Calculated properties

V3CuN (space group Pm-3m) by SOGGA11 => bulk modulus 203 GPa
SrAu2ZnSn (space group I-4m2) by HSE => bulk modulus 66 GPa
ZrTeS4 (space group P2/m) by rVV10 => bulk modulus 36 GPa
Ti$_3$S (space group R-3c, rhombohedral) by GGA-PBEsol => bulk modulus 127 GPa
Pd$_2$InGa (space group P4/mmm, tetragonal) by GGA-PBEsol => bulk modulus 143 GPa
MoNi3Al2 (space group P4/mmm) by HSE => bulk modulus 200 GPa
NaGeAs (space group P3m1, trigonal) by PET-OMat-S (machine-learned potential) => bulk modulus 32 GPa
CaGeF6 (space group R-3) by GGA-PBEsol => bulk modulus 10 GPa